DFT results

tetragonal Ba3Ga2 [P4/mbm], neutral interstitial H atom, 40-atom supercell, Ba-rich conditions | r2SCAN+SOC (remark: doubtful: it includes the strain energy of another functional's geometry) | defect formation enthalpy ΔH_f: -0.9 eV
tetragonal Cs2NbClI5 [I4mm], neutral vacant Cl site, 36-atom host supercell, chemical potentials taken from the elemental phases | GGA-PBEsol | defect formation enthalpy ΔH_f: 2.6 eV
trigonal ordered Hf0.5Zr0.5SeTe [P-3m1], neutral Hf-on-Zr antisite, 48-atom host supercell, chemical potentials taken from the elemental phases | DFT-LDA (remark: doubtful: it includes the strain energy of another functional's geometry) | defect formation enthalpy ΔH_f: 0.2 eV
monoclinic Sc5GaN6 [C2/m], neutral vacant N site (site 2 of 2), 36-atom host supercell, chemical potentials taken from the elemental phases | HSE (remark: doubtful: it includes the strain energy of another functional's geometry) | defect formation enthalpy ΔH_f: 3.6 eV
triclinic Cd4Hg3SeTe6 [P1], neutral vacant Te site (site 1 of 6), 28-atom host supercell, chemical potentials taken from the elemental phases | DFT-LDA (remark: doubtful: it includes the strain energy of another functional's geometry) | defect formation enthalpy ΔH_f: 3.1 eV
AgPbSeF [P4/nmm], neutral Ag interstitial, 32-atom cell, from the pure elements | r2SCAN+SOC (remark: doubtful: it includes the strain energy of another functional's geometry) | defect formation enthalpy ΔH_f: 2.2 eV
monoclinic MgPbSn4Se6 [P2/m], neutral interstitial O atom, 24-atom host supercell, chemical potentials taken from the elemental phases | SevenNet-0 (machine-learned potential) | defect formation enthalpy ΔH_f: -0.8 eV
monoclinic ScCu5Ga7 [C2], neutral interstitial C atom, 26-atom host supercell, chemical potentials taken from the elemental phases | DFT-LDA (remark: doubtful: it includes the strain energy of another functional's geometry) | defect formation enthalpy ΔH_f: 2.9 eV